DFT results

We ran LDA on a bilayer of GaSe-type GaInS2 (S-In-Ga-S from the bottom) on GaSe-type GaInS2 (S-Ga-In-S from the bottom) in AbbA AccA stacking (sites lettered from the bottom, anions in capitals) (remark: not checked against measurements) and found that its stacking energy relative to AbbA BaaB is 57.41 meV per unit cell and its vertical distance between the nearest atomic planes of adjacent layers is 3.581 Å.